Task: estimate the r2SCAN+rVV10 result for perovskite BaTiO$_{3}$:Bi,Sc (2 Bi_Ba + 2 Sc_Ti per 8 f.u.) (one quasirandom arrangement, vanishing stress tensor, sp. gr. Cm) (remark: not checked against measurements).
Answer: mean bond distance around Bi 2.297 Å, smallest nearest-neighbor distance around Bi 2.236 Å, Bi-site ECoN 4.4, maximum displacement d$_{max}$ of Bi from its ideal site 0.77 Å, mean bond distance around Ba 2.858 Å and smallest nearest-neighbor distance around Ba 2.783 Å